Simulation summary

LAK on r²SCAN geometries run on reduced-density amorphous InGaZnO4 (ρ = 5.53 g cm⁻³), O atom (bonded to 1 In, 1 Ga and 1 Zn; 3.36 Å from the defect) at an O vacancy (charge +2; the missing O was bonded to 3 In; nearest metals In at 2.3 Å, In at 2.4 Å, In at 3.0 Å, Ga at 3.5 Å and In at 3.6 Å) (remark: such values missed their lab check; a learned potential made the glass; includes a lasting rearrangement of the glass) finished: ¹⁷O quadrupolar coupling constant C_Q = 5.01 MHz